First-principles data

C10H8CdN2O2S2 (P21/c) was studied in r²SCAN+rVV10, where its electron effective mass at 7° from [10−1] equals 4.4 m_e, its electron effective mass at 14° from [101] equals 6.7 m_e and its electron effective mass along the b axis equals 24 m_e. Cu4Ca3Ba2Tl2O12 (Tl-2234) was studied in r²SCAN, where its G equals 57.5 GPa, its Young's modulus of elasticity equals 146 GPa, its Poisson's ratio equals 0.27, its ρ equals 6.60 g/cm^3, its bulk modulus B equals 104 GPa and its AU equals 0.58.